DFT results

vdW-DF3-opt2 gives L10 AuCu [P4/mmm] (+1.6% uniaxial strain along [110]) a computed band gap of 0.00 eV.

HISS gives Mg4Sn3 [Immm] (at 2 gigapascals) a computed band gap of 0.00 eV.

HSE06+D3(BJ) predicts that C4Te6 [P2_1/c] (at 2 gigapascals) has a computed band gap of 0.37 eV.

HSE06 gives AuIn2SnBi [P3m1] (+1.5% biaxial strain in the (0001) plane) a computed band gap of 0.00 eV.